DFT results

At the WC level, Pd2Ir [I4/mmm] (at 12 gigapascals) shows a theoretical bandgap energy of 0.00 eV. At the PET-OMat-S (machine-learned potential) level, AlMn3Mo2 [Cmmm] shows an E_f of -0.13 eV atom⁻¹. Experiment gives InSb (F-43m) a formation enthalpy of -31.13 kJ/mol (298 K). At the PET-MAD-S 1.6 (machine-learned potential) level, InSb [Cmcm] shows an E_f of -0.05 eV atom⁻¹. At the PET-OMAD-S (machine-learned potential) level, Al3Rh2 [P-3m1] shows an E_f of -0.84 eV atom⁻¹.